Computed values

r2SCAN+rVV10 gives the etch step *Zr + *OH + HCl(g) → *Zr-Cl + H2O(g) (HCl turning OH into H2O) on hydroxylated monoclinic ZrO2(-111), with 2.3 terminal OH, 2.3 bridging OH and 2.3 H2O per nm² (1.33 nm² cell) a change in the cell's outward dipole (after the step, with any gaseous product gone, from the surface before the step) of -0.17 e Å.

HSE06 on r2SCAN geometries gives an additional molybdenum atom in the amorphous Zr$_2$Al$_2$O$_7$ matrix (charge state 0, ground-state site in each structural model, averaged over models) (remark: not checked against measurements; a learned potential made the glass; an electronic state is unsure) a solution energy (against a free Mo atom) of -1.58 eV.

r2SCAN-D4//ωB97X-D3(BJ) gives the W(C$_2$H$_4$)(CO)$_3$ + CO dissociation channel of the isolated W(C$_2$H$_4$)(CO)$_4$ molecule (remark: not checked against measurements) a bond dissociation energy at 0 K of 2.08 eV.

a collision-limit estimate on PBE0-D3(BJ) gives the gas-phase reaction PtMe2(PMe3)2 → PtMe2(PMe3) + PMe3 (remark: not checked against measurements) a log10 of an upper bound on the high-pressure rate constant in s⁻¹ (200 °C) of -1.0, a log10 of an upper bound on the high-pressure rate constant in s⁻¹ (300 °C) of 2.7 and a log10 of an upper bound on the high-pressure rate constant in s⁻¹ (400 °C) of 5.2.